Simulation summary

At the ωB97X-D3(BJ) level, gaseous ClF4⁺ (singlet, cation of: chlorine tetrafluoride) shows a Cl Hirshfeld charge of 0.84 e, a minimum Hirshfeld charge on a single F atom of -0.02 e and a most positive Hirshfeld charge on a single F atom of 0.10 e.
According to ωB97X-D3(BJ), gaseous tBuCl⁻ (doublet, in loosely held pieces, anion of: tert-butyl chloride) has a Cl Hirshfeld charge of -0.81 e and an unpaired spin population on chlorine from Hirshfeld analysis of 0.01.
According to ωB97X-D3(BJ), gaseous ClO2⁻ (singlet, anion of: chlorine dioxide) has a Cl Hirshfeld charge of 0.09 e and a Hirshfeld charge per O atom of -0.54 e.
At the ωB97X-D3(BJ) level, gaseous ClO2F (name: fluorodioxochlorine) shows a Cl Hirshfeld charge of 0.60 e, a Hirshfeld charge per O atom of -0.22 e and a F Hirshfeld charge of -0.16 e.